DFT results

HfZr2VN4 (Pmm2), ferromagnetically ordered by GGA-PBE => magnetic moment per atom 0.2 μB/atom
ZnMnS2 (Cm) by GGA-PBE => magnetic moment per atom 0.0 μB/atom
TiTaO4 (P-4m2), at p = 12 GPa by GGA-PBEsol => magnetic moment per atom 0.1 μB/atom
MgFeO2 (Pmmm), +0.5% equibiaxial strain in (001) by DFT-LDA => magnetic moment per atom 0.0 μB/atom
Co4InAlO7 (P6_3/mmc) by PBE+U => magnetic moment per atom 0.0 μB/atom
WReS2Se2 (P-6m2), at p = 6 GPa by SCAN => magnetic moment per atom 0.1 μB/atom
Fe3CoNi8 (P2/m), +0.75% axial strain in the [001] direction by DFT-LDA => magnetic moment per atom 1.3 μB/atom
FeTaO4 (C2/m) by r²SCAN => magnetic moment per atom 0.8 μB/atom
TaCrCN (R3m) by GGA-PBE => magnetic moment per atom 0.5 μB/atom
FeBr2, free-standing 2D crystal, fixed FeCl2 cell by GGA-PBE => magnetic moment per atom 1.3 μB/atom
CoAg (Pm-3m) by WC => magnetic moment per atom 0.8 μB/atom
Bi2RuFeO6 (Pmm2), +1% equibiaxial strain in (100) by DFT-LDA (remark: doubtful) => magnetic moment per atom 0.3 μB/atom